DFT results

Within transition-state theory on rev-vdW-DF2//r2SCAN+rVV10, the reaction [C6H6N]* + RuCpEt(CO)2 → Et* + [C6H6N]Ru(C5H5)(CO)2 (RuCpEt(CO)2 = dicarbonyl(cyclopentadienyl)(ethyl)ruthenium) at a full inhibitor layer of aniline (bound by aniline → C6H6N* + ½ H2; 4.5 per nm²) on bare TiN(100) slab (in-plane cell area 1.78 nm², pressure of the gas 10 Pa) (remark: not checked against measurements; from a constrained structure, not a true saddle; the final products' energy is unknown; with estimated vibrations) is found to have a log10(r_net / s⁻¹) per site at 150 °C, competing reactions neglected of -73.9, a log10(r_net / s⁻¹) per site at 250 °C, competing reactions neglected of -60.2 and a log10(r_net / s⁻¹) per site at 350 °C, competing reactions neglected of -50.8.